Simulation summary

Formula, System, Method, Remark, Energy of the parent bulk crystal relative to the bulk monoclinic (P21/c) phase [meV per cation]
isolated slab with 6 metal-atom layers built from bulk ferroelectric Pca21 HfO₂ in the (100) orientation, "polar c direction, relaxed lateral lattice parameters, as-cut area basis, both faces bare", PBEsol on r2SCAN+rVV10 geometries, not checked against measurements, 60.0
isolated slab with 8 metal-atom layers built from bulk ferroelectric Pca21 Hf₀.₅Zr₀.₅O₂ in the (011) orientation, "polar axis: c, ordering: alternate Hf and Zr planes, adsorbate loading per face: 5 H₂O per 37 Å²", r2SCAN+rVV10, not checked against measurements, 38.7
"slab model of the tetragonal ZrO₂ (110) surface (P42/nmc, free-standing, 6 cation layers)", "top and bottom surfaces each with 2 NH₃ added per 26 Å², Miller indices of the 3.6 × 3.6 × 5.2 Å cell", one-shot HSE06 on r2SCAN+rVV10 orbitals and geometries, not checked against measurements, 96.6